Calculations on an O atom (neighbours Ga at 1.93 Å (which has 4 O), Ga at 2.08 Å (4 O), In at 2.13 Å (6 O), In at 2.21 Å (6 O); 2.58 Å from the defect) at interstitial H (charge -1; as H on metal; nearest metals Ga at 1.6 Å, In at 2.8 Å, In at 3.1 Å, In at 3.3 Å and Ga at 3.3 Å) in amorphous 4:1:1 indium-gallium-zinc oxide with r²SCAN (remark: not checked against measurements; a learned potential made the glass; usually not the lowest form at this charge; without the cell's charged background, about 0.2 eV higher per unit of positive charge; with the core hole its sign may differ) yield an initial-state ΔBE(O 1s) vs. the O mean in the defect-free film of -0.20 eV and an O 1s binding energy shift without final-state effects, relative to the same atom in the absence of the defect of -0.77 eV.
With r²SCAN, we obtain for a Ga atom (bonded to 4 O at 1.81 to 1.89 Å) (the higher in coupling of 2 such) in amorphous 1:1:4 indium-gallium-zinc oxide (pristine structure from quench run 5) (remark: such values missed their lab check; a learned potential made the glass) a ⁷¹Ga C_Q of 11.7 MHz and an EFG asymmetry parameter η of 0.78.
Calculations on Sc on Zr's site next to Ta on Zr's site in monoclinic ZrO2 (space group P21/c) (charge +1, spin 1/2, about C1 symmetry, nucleus: Ta with 7 O at 1.94 to 2.22 Å, part of the defect, 4.83 Å from the atom with the most spin) with DD-PBE0 on HSE06 geometries (remark: transition-metal guests' couplings missed their lab check; the PAW potential made test molecules' isotropic parts too large; the isotropic part lacks core polarization) yield an isotropic part a_iso of the ¹⁸¹Ta hyperfine tensor of -0.83 MHz.
Calculations on an ordered monolayer of the phosphonic acid C11H23O3P (R-PO(OH)2 → RPO3H* + ½ H2, R = undec-10-enyl) on bare Cu(100) with optB88-vdW on rev-vdW-DF2 geometries (remark: this kind of calculation missed its lab check; at one density or more, a proton has passed between the heads, so the equation gives their average form) yield a grafting density giving the lowest per-molecule energy (of 3.94, 4.51 and 5.26) of 4.51 molecules/nm².
Calculations on a Si dangling bond (backed by three Si, a centre of the Pb family) with Sb in place of the Si near the interface of SiO2 on Si0.75Ge0.25(110) strained to the silicon lattice (Si0.75Ge0.25 side of interface 2, d = 0.8 Å) with r²SCAN (remark: one site in one model; not checked against measurements) yield a passivation reaction energy (negative if exothermic) exchanging atoms with rhombohedral Sb and Si (Fermi level at mid-gap of Si0.75Ge0.25) of -0.70 eV.
Calculations on randomly placed Zr atoms on Sc sites in Al3Sc (space group Pm-3m) (2.9 per 100 lattice sites, or 12% of the Sc sites) with PBEsol yield a crystal density of 3.23 g cm⁻³ and a volumetric strain with respect to the ideal crystal with an equal number of sites (error bar of at least 0.5 percentage points) of -0.3 %.
With transition-state theory on rev-vdW-DF2//r²SCAN+rVV10, we obtain for the reaction O-H* + Si3H8 → O-SiH2(SiH3)* + SiH4 (first ligand exchange) on α-cristobalite SiO2(101) at a hydroxyl coverage of 4.9 nm⁻² (one OH per silanol Si) (simulation cell of area 1.63 nm²) (remark: r2SCAN+rVV10 missed its lab check on barriers) a base-10 logarithm of the forward reaction rate constant (s⁻¹) from the adsorbed complex at 300 °C of -3.2 and a base-10 logarithm of the forward reaction rate constant (s⁻¹) from the adsorbed complex at 400 °C of -1.0.
Calculations on gaseous OEt (name: ethoxyl radical) with binary-encounter-Bethe (BEB) theory on G0W0 levels//ωB97X-D3(BJ) (remark: not checked against measurements; a structure keeps a stray imaginary mode) yield a total electron ionization cross section at 12 eV of 0.0738 Å², a total electron ionization cross section at 15 eV of 0.504 Å², a total electron ionization cross section at 20 eV of 1.97 Å², a total electron ionization cross section at 30 eV of 4.39 Å², a total electron ionization cross section at 50 eV of 6.59 Å² and a total electron ionization cross section at 70 eV of 7.20 Å².
With r²SCAN-D4/SMD//B3LYP-D4 with 12 explicit outer waters, we obtain for the aqueous-phase ligand substitution [Ba(H2O)9]²⁺ + HPO4²⁻ → [Ba(HPO4)(H2O)7] + 2 H2O (ligand, in any protonation state: phosphate) (remark: the same calculation in ωB97M-V/SMD missed its lab check; the method's mean absolute error on like measurements is 2.9 log units) a common logarithm of the equilibrium binding constant at 25 °C of -2.4.
With r²SCAN + T-matrix and Boltzmann transport, we obtain for a substitutional tellurium dopant in Ge (germanium) (charge state +1, 1 unpaired electron, free-carrier scattering neglected, defect concentration 1 × 10²⁰ cm⁻³) (remark: this method missed its lab check on dopants that give free carriers; leaves out scattering by the defect's spin or reorientation; sensitive to a small gap between the defect's levels) a mean phonon-defect scattering rate at 0.5 THz (force-constant perturbation only) of 0.049 ns⁻¹, a mean phonon-defect scattering rate at 1 THz (force-constant perturbation only) of 0.95 ns⁻¹, a mean phonon-defect scattering rate at 1.5 THz (force-constant perturbation only) of 8.3 ns⁻¹, a mean phonon-defect scattering rate at 2 THz (force-constant perturbation only) of 50 ns⁻¹, a mean phonon-defect scattering rate at 3 THz (force-constant perturbation only) of 26 ns⁻¹ and a mean phonon-defect scattering rate at 4 THz (force-constant perturbation only) of 9.8 ns⁻¹.
With transition-state theory on RPBE with PBEsol's prefactor, we obtain for an isolated Ag adatom at the A-type step (square microfacet) of Pd(111) (remark: the same calculation in r2SCAN+rVV10 missed its lab check on barriers; the slab's magnetism may be an artefact; only a scale, as the barrier is under 3 kT) a terrace diffusion hop rate per path at 25 °C of 9e+10 s⁻¹, a terrace diffusion hop rate per path at 100 °C of 1.6e+11 s⁻¹, a terrace diffusion hop rate per path at 250 °C of 3e+11 s⁻¹ and a terrace diffusion hop rate per path at 400 °C of 4.2e+11 s⁻¹.
With r²SCAN, we obtain for an O atom (neighbours Zn at 1.81 Å (which has 3 O), Zn at 1.91 Å (4 O), Zn at 1.95 Å (4 O); 3.3 Å from the defect) at an O vacancy with one H 2.0 Å away (charge 0; as H on metal; the missing O was bonded to 4 Zn; the metals nearest to the vacant site are Zn at 1.9 Å, Zn at 1.9 Å, Zn at 2.3 Å, Zn at 2.4 Å and Zn at 3.4 Å) in amorphous In-Zn oxide (In:Zn = 1:5) (remark: not checked against measurements; a learned potential made the glass; it may ionize in a larger cell; this form is never the stable one in HSE06) an isotropic ¹⁷O hyperfine constant a_iso of -21.4 MHz, a ¹⁷O hyperfine tensor eigenvalue closest to zero of -16.0 MHz, a principal ¹⁷O HFCC (middle in magnitude) of -16.1 MHz and a largest-magnitude principal component of the oxygen-17 hyperfine interaction of -32.1 MHz.
Calculations on the elementary step HfNBr3* + H* → HfNBr2* + HBr* on Hf/N-terminated HfN(100) with harmonic transition-state theory on rev-vdW-DF2 (remark: this method missed its lab check on barriers; freeing the products takes more than this barrier; a much lower path may exist; the path's real top is probably higher; only an estimate, as no saddle converged; a reactant or product has no intact minimum) yield a log10(kf/s⁻¹) at 200 °C, per site at unit coverages of -15.2, a log10(kf/s⁻¹) at 300 °C, per site at unit coverages of -10.2 and a log10(kf/s⁻¹) at 400 °C, per site at unit coverages of -6.8.
With ωB97M-V//ωB97X-D3(BJ), we obtain for the gas-phase dissociative ionization e⁻ + CoFCl(tmeda) → CoF(tmeda)⁺ + Cl + 2 e⁻ (tmeda: tetramethylethylenediamine) (remark: not checked against measurements) a reaction threshold energy from thermochemistry at 0 K of 9.84 eV.
With r²SCAN, we obtain for substitutionally Mo-doped MgZnO2 (Pmc21, 6.25% of Zn sites, 1.3×10²¹ cm⁻³) (ordered alloy, periodic array of neutral dopants, at the undoped r2SCAN lattice, site symmetry 1, no spin-orbit coupling) (remark: not checked against measurements; another form is close in energy, and other methods may prefer it; dopant states pin the Fermi level, so the carrier count is an estimate) a mean energy of the second-lowest majority-spin Mo d level in the conduction band relative to the VBM of 4.16 eV, a lowest energy of the second-lowest majority-spin Mo d-like level lying in the conduction band, measured from the valence-band maximum of 3.95 eV, a top of the second-lowest majority-spin Mo d-derived conduction-band level, measured from the valence band maximum of 4.30 eV, an occupation of the second-lowest resonant Mo d level in the conduction band, spin-majority channel of 0.0 % and a localisation on Mo of the next-to-lowest majority-spin Mo d level in the conduction band of 61 %.
With optB86b-vdW on r²SCAN geometries, we obtain for Pd migration by the vacancy mechanism in Ti2AlC (space group P63/mmc) (on Al's site, paired with a vacancy of Al) (remark: not checked against measurements) a vacancy–solute binding energy, positive for attraction of 0.15 eV.
With RPBE on r²SCAN geometries, we obtain for vacancy-mediated migration of gallium in tetragonal NbAl3 (niobium trialuminide) (space group I4/mmm) (substitutional on the Al site, paired with V_Al) (remark: not checked against measurements; activation energies built on it missed their lab check) a migration barrier within the (001) plane of 0.95 eV, an upper limit on the migration energy for diffusion in all three dimensions of 1.14 eV and a highest transition-state energy among the impurity hops, referenced to the ground-state impurity–vacancy complex of 0.77 eV.
Calculations on F migration by the interstitial mechanism in NbB2 (space group P6/mmm) with RPBE on rescaled r²SCAN geometries (remark: not checked against measurements; the real crystal is probably full of vacancies, unlike this ideal one) yield an energy barrier to diffusion parallel to the (001) plane uncorrected for zero-point vibrations of 0.40 eV and a diffusion barrier in the (001) plane with r2SCAN zero-point correction of 0.38 eV.
Calculations on a substitutional barium impurity at the hafnium site in baddeleyite-type hafnia (charge -1, spin 1/2, about C1 symmetry, nucleus: O with 1 O at 2.04 Å and 4 Hf at 2.12 to 2.75 Å, with the most spin) with HSE06 (remark: this charge is never the stable one) yield an isotropic ¹⁷O HFCC of -84.9 MHz, a ¹⁷O anisotropic HFCC A_aniso (A∥ = A_iso + 2A_aniso) of -86.2 MHz, a nuclear quadrupole coupling constant of ¹⁷O of -7.52 MHz, an EFG asymmetry parameter η of 0.12, a Voronoi spin population of the atom of 0.524 electrons and a s-orbital spin population in the atom's PAW sphere of 0.014 electrons.
Calculations on the nearest metal to an H on metal at an O vacancy holding one H (charge -1; with two electrons trapped on metals) in amorphous InGaZnO4 generated with a cooling rate of 270 K/ps with HSE06 on r²SCAN geometries (remark: such values missed their lab check; a learned potential made the glass; most sites may ionize in a larger cell; some sites aren't minima in HSE06; some sites include a lasting rearrangement of the glass; most sites are probably less stable than at charge +1) yield an absolute ⁷¹Ga C_Q (mean of 14 sites where that metal is Ga) of 22.3 MHz, a ⁷¹Ga nuclear quadrupole coupling constant C_Q (smallest absolute value, 14 sites with Ga in that position) of 7.9 MHz, a greatest absolute value of e²qQ/h (C_Q) for ⁷¹Ga among 14 such sites occupied by gallium of 39.9 MHz, a 1σ spread in the absolute ⁷¹Ga quadrupole coupling constant C_Q across 14 sites where the atom is Ga of 7.8 MHz and a mean absolute value of the quadrupole coupling C_Q of ⁷¹Ga at the 4 sites bonded to 4 O atoms and 1 H atoms of 18.8 MHz.
Calculations on an O atom (bonded to 3 Ga; 2.71 Å from the defect) at interstitial H (charge -1; as H on metal; nearest metals Ga at 1.6 Å, In at 2.5 Å, Ga at 2.7 Å, Ga at 2.8 Å and In at 3.5 Å) in amorphous InGaO_x (In/Ga = 1/2) with LAK on r²SCAN geometries (remark: such values missed their lab check; a learned potential made the glass; usually not the lowest form at this charge; includes a lasting rearrangement of the glass) yield a C_Q(¹⁷O) of 4.75 MHz.
Calculations on the band of the Al-C stretch of CH3 bonded to Al (mixed with the rock of CH3 bonded to Al; one mode per cell) at the reacting site before the step Cl* + AlMe2* → AlMe2Cl (earlier: AlMe2Cl monomer dissociates at its bond to Cl) on bare iridium (111) substrate (simulation cell of 1.0 nm²) with PBEsol (remark: not checked against measurements) yield an IIR per cell (E ⊥ surface) of 5.3 km/mol.
Calculations on a surface W atom (bonded to H and 10 W, and to C of the adsorbate; level with the adsorbate-free surface's top heavy atom) beside the adsorbed product of the step Me* → CH2* + H* (earlier: Me is adsorbed alone) on bare W(110) slab (coverage = 0.88/nm2) with r²SCAN ΔSCF on r²SCAN+rVV10 geometries (remark: its lab check passed, but had no case like this; the product may have lower forms) yield a binding energy of the W 4f7/2 photoemission line (zero at the Fermi level, calibrated using one measured line) of 31.36 eV, a W 4f7/2 relative binding energy (substrate line set to zero) of -0.03 eV, an initial-state term of ΔEB(W 4f7/2) relative to the substrate line of 0.14 eV and a W 4f7/2 final-state shift vs. the substrate line of -0.17 eV.
Calculations on the SiH2Cl2* → SiH2Cl* + Cl* step on Ni/Si-terminated NiSi(111) carrying 1.9 preadsorbed N,N'-dimethylacetamidinate (Me-amd) ligands per nm² (1.54 nm² cell, Me-amd: N,N'-dimethylacetamidinate) with harmonic transition-state theory on RPBE//rev-vdW-DF2 (remark: an adsorbed state may be short-lived; the search may have missed a lower arrangement of the layer; getting through the layer probably has a higher barrier; an earlier saddle may be higher) yield a log10 of the forward rate constant in s⁻¹ at 200 °C of 6.4, a log10 of the forward rate constant in s⁻¹ at 300 °C of 7.2 and a log10 of the forward rate constant in s⁻¹ at 400 °C of 7.8.
Calculations on Al on Ga's site next to interstitial F in wurtzite GaN (space group P63mc) (charge 0, spin 1/2, about Cs symmetry, nucleus: F with 1 Al at 1.72 Å, part of the defect, 2.1 Å from the atom with the most spin) with PBEsol on HSE06 geometries (remark: this charge is never the stable one; in a test radical the isotropic part was over 25% off the all-electron value) yield an isotropic ¹⁹F hyperfine coupling constant of 344 MHz and an anisotropic hf coupling A_aniso of ¹⁹F (A∥ = A_iso + 2A_aniso) of 175 MHz.
Calculations on the short-circuited NiSi2/o-ZrO2/NiSi2 heterostructure (polar Pca2_1 phase, Si-terminated electrodes, all layers (001)-oriented) (film thickness 8 cation planes, fluorite-structured NiSi2 strained in-plane to match the film, atomically sharp interfaces, single-domain state, P measured from cubic fluorite) with LDA on r²SCAN+rVV10 geometries (remark: not checked against measurements; the electrode is strained by up to 5.8%; an electrode reconstructed) yield an internal electric field along the film normal (positive along the polarization) of 0.2 MV/cm.
Calculations on aqueous [Co(C3H2O4)2(H2O)2]⁻ (octahedral, singlet, ligand bound by 4 carboxyl O; ligand, in any protonation state: malonate) with B3LYP-D4/C-PCM with 12 explicit outer waters yield an average Co–O(carboxyl) bond length of 1.885 angstrom, a mean Co–O(H2O) bond length of 1.957 angstrom, a count of donated hydrogen bonds to outer-sphere water of 4 and a number of H-bonds accepted by the solute from the outer waters of 9.
Calculations on an ordered monolayer of the carboxylic acid C9H18O2 (R-COOH → RCOO* + H*, R = octyl, H* on a surface anion) on bare hexagonal La2O3(0001) (3.74 molecules per nm², 2 per cell) with rev-vdW-DF2 (remark: this kind of calculation missed its lab check; such changes were mostly too negative; includes a rearrangement of the surface) yield a WF shift vs. uncoated substrate (flat-band vacuum-level step) of -0.96 eV.
With TASK on r²SCAN geometries, we obtain for GaSb (F-43m) with Zn on 1.56% of the Ga sites (2.7×10²⁰ cm⁻³) (periodic array of neutral dopants, at the undoped r2SCAN+rVV10 lattice, no spin-orbit coupling) (remark: not checked against measurements) an energy shift of the top of the valence band on doping, with the cores of the host atoms lined up of 0.039 eV, a VBM spectral weight of 99 %, a Zn-projected weight of the valence-band edge of 0.7 %, a conduction-band shift ΔEc relative to the undoped crystal, aligned at the host cores of 0.020 eV, an unfolded weight at the conduction band edge Ec of 98 % and a Zn-projected weight of the conduction-band edge of 0.2 %.
With HSE06, we obtain for a vacancy of Zr in ZrSiO4 (space group I41/amd) (net spin 1 μB at charge -3 and 0 μB at charge -4) (remark: one charge is never the lowest (negative U); such values missed their lab check) an emission bandwidth at 0 K for electron capture by a center of charge -3 of 0.68 eV.
With ωB97M-V/SMD//B3LYP-D4, we obtain for the aqueous oxidation of the Ge-Si bond of Ge(OH)2-Si on an edge of a ten-atom cage cut from silicon and capped with H, as on a (100) face, with Si elsewhere (a cluster model of SiGe) by HO2⁻ (with 3 extra water molecules treated explicitly, 1 mol L⁻¹ etchant, oxidation via a multistep mechanism) (remark: this method missed its lab check; the change with temperature is unreliable; ωB97M-V's barriers for Ge and SiGe are far above those from measured etch rates) a maximum Gibbs energy rise from the reactants or any minimum to a later transition state at 80 °C of 35.7 kJ mol⁻¹ and a decadic logarithm of the Eyring–Polanyi rate per bond in s⁻¹ at 80 °C with etchant at 1 mol dm⁻³ of 7.6.
Calculations on a Ga atom (neighbours O at 1.87, 1.88, 1.94 and 2.22 Å; H at 1.73 Å; nearest metal Zn at 2.99 Å; 1.73 Å from the defect) at an O vacancy holding two H (charge +2; as one H on metal and a hydroxyl; the missing O was bonded to 1 In, 1 Ga and 1 Zn; nearest metals Ga at 2.0 Å, In at 2.2 Å, Zn at 2.2 Å, Ga at 3.2 Å and Ga at 3.8 Å) in amorphous 1:4:1 indium-gallium-zinc oxide with HSE06 ΔSCF on r²SCAN geometries (remark: not checked against measurements; a learned potential made the glass; without the cell's charged background, about 0.2 eV higher per unit of positive charge) yield a Ga 2p core-level binding energy shift relative to the Ga average in the defect-free film of 0.49 eV.